{"compound": "amorphous Zr0.7Y0.3O1.85 on Si", "method": "dielectric-dependent PBE0", "remark": "a learned potential made the glass; this method failed its lab check", "calculated dielectric film band gap (E_g) [eV]": 5.778}
{"compound": "amorphous Sc0.6Mg0.4O1.3 on an InGaSb2 substrate", "method": "dielectric-dependent PBE0", "remark": "a learned potential made the glass; this method failed its lab check", "calculated dielectric film band gap (E_g) [eV]": 6.053}
{"compound": "amorphous Ta0.6Mg0.4O1.9 on a GaN substrate", "method": "dielectric-dependent PBE0", "remark": "a learned potential made the glass", "calculated dielectric film band gap (E_g) [eV]": 6.275}
{"compound": "amorphous Al0.8Nb0.2O1.7 on a Si substrate", "method": "dielectric-dependent PBE0", "remark": "a learned potential made the glass; this method failed its lab check", "calculated dielectric film band gap (E_g) [eV]": 6.670}
{"compound": "amorphous Al0.5Ho0.5O1.29N0.14 on 4H-SiC", "method": "dielectric-dependent PBE0", "remark": "a learned potential made the glass; 4f levels left out", "calculated dielectric film band gap (E_g) [eV]": 5.314}
{"compound": "amorphous La0.6Sc0.4O1.5 on an AlGaAs2 substrate", "method": "dielectric-dependent PBE0", "remark": "a learned potential made the glass; this method failed its lab check", "calculated dielectric film band gap (E_g) [eV]": 5.373}
{"compound": "amorphous Mg0.7Be0.3O on a 4H-SiC substrate", "method": "dielectric-dependent PBE0", "remark": "a learned potential made the glass", "calculated dielectric film band gap (E_g) [eV]": 6.318}
{"compound": "amorphous Ta0.6Ti0.4O1.97N0.22 on a 4H-SiC substrate", "method": "dielectric-dependent PBE0", "remark": "a learned potential made the glass", "calculated dielectric film band gap (E_g) [eV]": 4.569}
{"compound": "amorphous Al0.9Hf0.1O1.55 on monolayer WS2", "method": "dielectric-dependent PBE0", "remark": "a learned potential made the glass; this method failed its lab check", "calculated dielectric film band gap (E_g) [eV]": 7.106}
{"compound": "amorphous Si0.5Y0.5O1.07N0.46 on a GaN substrate", "method": "dielectric-dependent PBE0", "remark": "a learned potential made the glass", "calculated dielectric film band gap (E_g) [eV]": 5.302}
{"compound": "amorphous BO0.91N0.39 on a Si substrate", "method": "dielectric-dependent PBE0", "remark": "a learned potential made the glass; this method failed its lab check", "calculated dielectric film band gap (E_g) [eV]": 8.108}
{"compound": "amorphous Ti0.6Be0.4O1.16N0.29 on a 4H-SiC substrate", "method": "dielectric-dependent PBE0", "remark": "a learned potential made the glass", "calculated dielectric film band gap (E_g) [eV]": 3.704}
{"compound": "amorphous Ga0.9Ta0.1O1.6 on a GaN substrate", "method": "dielectric-dependent PBE0", "remark": "a learned potential made the glass", "calculated dielectric film band gap (E_g) [eV]": 4.999}
{"compound": "amorphous Hf0.7Pr0.3O1.35N0.34 on a GaN substrate", "method": "dielectric-dependent PBE0", "remark": "a learned potential made the glass; 4f levels left out", "calculated dielectric film band gap (E_g) [eV]": 4.380}
{"compound": "amorphous Y2Zr2O7 on a GaN substrate", "method": "dielectric-dependent PBE0", "remark": "a learned potential made the glass", "calculated dielectric film band gap (E_g) [eV]": 5.725}
{"compound": "amorphous La1O1.29N0.14 on InGaAs2", "method": "dielectric-dependent PBE0", "remark": "a learned potential made the glass; this method failed its lab check", "calculated dielectric film band gap (E_g) [eV]": 3.918}
{"compound": "amorphous Zn0.8Ta0.2O1.3 on a WS2 monolayer substrate", "method": "dielectric-dependent PBE0", "remark": "a learned potential made the glass; this method failed its lab check", "calculated dielectric film band gap (E_g) [eV]": 4.266}
{"compound": "amorphous Sc0.9Nd0.1O1.29N0.14 on a GaN substrate", "method": "dielectric-dependent PBE0", "remark": "a learned potential made the glass; 4f levels left out", "calculated dielectric film band gap (E_g) [eV]": 4.751}
{"compound": "amorphous Nb2O5 on a Ge substrate", "method": "dielectric-dependent PBE0", "remark": "a learned potential made the glass; this method failed its lab check", "calculated dielectric film band gap (E_g) [eV]": 5.268}
{"compound": "amorphous P0.7Ta0.3O2.5 on a 3C-SiC substrate", "method": "dielectric-dependent PBE0", "remark": "a learned potential made the glass; this method failed its lab check", "calculated dielectric film band gap (E_g) [eV]": 6.701}
{"compound": "amorphous Sc0.7La0.3O1.5 on a WS2 monolayer substrate", "method": "dielectric-dependent PBE0", "remark": "a learned potential made the glass; this method failed its lab check", "calculated dielectric film band gap (E_g) [eV]": 5.739}
{"compound": "amorphous Si0.6Ca0.4O1.6 on monolayer MoS2", "method": "dielectric-dependent PBE0", "remark": "a learned potential made the glass; this method failed its lab check", "calculated dielectric film band gap (E_g) [eV]": 7.885}
{"compound": "amorphous In0.7Ga0.3O1.5 on GaN", "method": "dielectric-dependent PBE0", "remark": "a learned potential made the glass", "calculated dielectric film band gap (E_g) [eV]": 2.979}
{"compound": "amorphous Zr0.9Y0.1O1.95 on Si", "method": "dielectric-dependent PBE0", "remark": "a learned potential made the glass; this method failed its lab check", "calculated dielectric film band gap (E_g) [eV]": 5.485}